DFT results

r2SCAN + spin-orbit coupling predicts that Bi3AsSe3 (P2_1/m, #11) (remark: The undoped crystal's own electrons and holes change the coefficient by 10 μV/K or more up to 10¹⁹ per cm³ at 300 K, up to 10²⁰ at 600 K and up to 10²⁰ at 900 K, and the second set's often at heavier doping and lower temperature too. Those values, of which some even have their sign reversed, hang on the gap, and on giving electrons and holes the same relaxation time. r2SCAN usually makes a gap too narrow. HSE06 gives these bands a gap of 0.04 eV) has an intrinsic S at T = 600 K along the principal axis with the smallest σ of 101 μV K⁻¹.